Calculated properties

Calculations on Cu$_2$ZnSiSe$_2$Te$_2$ [C2] with PET-OMAD-S+D3(BJ) (machine-learned potential) yield a softest optical mode frequency at q = 0 (negative if unstable) of 49.67 cm-1. Calculations on ordered Hf$_{2.5}$Ti$_{1.5}$Ta$_3$ [Pm] with PET-OMat-S (machine-learned potential) yield a softest optical mode frequency at q = 0 (negative if unstable) of 51.35 cm-1. Calculations on EuSrTi$_2$O$_6$ [I$\bar{4}$2m] with MACE-MPA-0 (machine-learned potential) yield a softest optical mode frequency at q = 0 (negative if unstable) of -41.74 cm-1. With PBEsol+D3(BJ), we obtain for cubic Mg$_2$Si (remark: doubtful: differences from other cells or methods may come from unequal k-meshes, smearings or other settings) a softest optical mode frequency at q = 0 (negative if unstable) of 289.2 cm-1. Calculations on TaNbS5 [P4/nmm] with GGA-PBEsol yield a softest optical mode frequency at q = 0 (negative if unstable) of -63.11 cm-1. Calculations on BaSrO4 [C2/m] with SevenNet-0 (machine-learned potential) yield a softest optical mode frequency at q = 0 (negative if unstable) of 70.43 cm-1. With GGA-PBEsol, we obtain for YGa3 [Pm-3m] (-3% biaxial strain in the (001) plane, other dimensions held) a softest optical mode frequency at q = 0 (negative if unstable) of 93.83 cm-1. Calculations on Ca$_2$ScPd$_4$Ge$_3$ [P$\bar{4}$m2] with HSE06 hybrid DFT yield a softest optical mode frequency at q = 0 (negative if unstable) of 49.80 cm-1. With GGA-PBEsol, we obtain for ScInGaAlSe$_6$ [R3] a softest optical mode frequency at q = 0 (negative if unstable) of 37.58 cm-1. With DFT-LDA, we obtain for RuCo2NiSi2 [P3m1] a softest optical mode frequency at q = 0 (negative if unstable) of 154.5 cm-1. With r2SCAN meta-GGA, we obtain for Mn$_2$Ta$_2$CSi$_2$ [I4/mmm] (remark: doubtful) a softest optical mode frequency at q = 0 (negative if unstable) of 108.2 cm-1. With MACE-MPA-0 (machine-learned potential), we obtain for Ta$_2$Ir$_5$RuGe$_4$ [I4/mmm] a softest optical mode frequency at q = 0 (negative if unstable) of 26.36 cm-1. Calculations on Nb$_5$Pt [C2/m] with PET-OMat-S (machine-learned potential) yield a softest optical mode frequency at q = 0 (negative if unstable) of 98.57 cm-1. Calculations on ReTe$_2$ [P$\bar{6}$m2] with rev-vdW-DF2 yield a softest optical mode frequency at q = 0 (negative if unstable) of 15.17 cm-1. With GGA-PBEsol, we obtain for Ba$_2$CdO$_3$ [I4/mmm] a softest optical mode frequency at q = 0 (negative if unstable) of -142.7 cm-1, a mean clamped-ion dielectric constant of 4.955, a direction-averaged n(0) of 2.226 and an optical birefringence (extraordinary minus ordinary) of 0.106. Calculations on NaNi$_2$Ga [P6$_3$/mmc] with HSE06 hybrid DFT yield a softest optical mode frequency at q = 0 (negative if unstable) of 31.30 cm-1.